Simulation summary

NaLi2AcP2 (space group No. 164); GGA-PBEsol; incompressibility: 53 GPa
BaBiSbO6 (space group No. 149); SevenNet-0 (machine-learned potential); incompressibility: 67 GPa
Ni2Al (space group No. 139); r²SCAN; incompressibility: 190 GPa
Li3ErBi2 (space group No. 164); SevenNet-0 (machine-learned potential); incompressibility: 43 GPa
Au2ZnIn3 (space group No. 224); r²SCAN; incompressibility: 80 GPa
TaW2Co (space group No. 225); PET-OMat-S (machine-learned potential) (remark: not the ground state); incompressibility: 222 GPa
Li2HPSe4 (space group No. 1); PET-OMat-S (machine-learned potential); incompressibility: 17 GPa
Nb5W4Ta (space group P4/mmm); SevenNet-l3i5 (machine-learned potential); incompressibility: 224 GPa
Hf2Ta7C6 (space group No. 1); PET-OMAD-S (machine-learned potential); incompressibility: 233 GPa
FeZn5Cd (space group No. 40); SevenNet-l3i5 (machine-learned potential); incompressibility: 89 GPa
SrMgPd2Zn (space group No. 119); PET-MAD-S 1.6 (machine-learned potential); incompressibility: 65 GPa
KAgH3 (space group No. 139); PET-OMat-S (machine-learned potential); incompressibility: 16 GPa
Ca4SnTe5 (space group I4/mmm); PET-MAD-S 1.6 (machine-learned potential); incompressibility: 41 GPa
C4H6N2Te2Ge (space group Pmmn); rVV10 (remark: doubtful: it relaxed to a cell whose proportions differ from the given one's by over 8%); incompressibility: 9 GPa
YTlSeTe (space group No. 187); BEEF-vdW; incompressibility: 32 GPa
LaLu3As4 (space group No. 65); PET-OMat-S (machine-learned potential); incompressibility: 77 GPa
CaLaGaSn (space group Amm2); PET-MAD-S 1.6 (machine-learned potential); incompressibility: 51 GPa
Pd4Ge (space group No. 2); PET-OMat-S (machine-learned potential); incompressibility: 148 GPa
ordered Ta0.5Nb0.5Co3 (space group No. 25); MACE-MPA-0 (machine-learned potential); incompressibility: 220 GPa
RbCuMgS2 (space group Cmme); PET-OMAD-S (machine-learned potential); incompressibility: 24 GPa
TiNiGe (space group P-6m2), on the lattice of TiIrGe; PET-OMat-S (machine-learned potential); incompressibility: 98 GPa
K2PbI4 (space group No. 74); GGA-PBEsol; incompressibility: 16 GPa
Ta4Nb3 (space group No. 191), on the lattice of Ta4V3; GGA-PBEsol; incompressibility: 312 GPa
Hf4MoIr3 (space group No. 139); PET-OMat-S (machine-learned potential); incompressibility: 198 GPa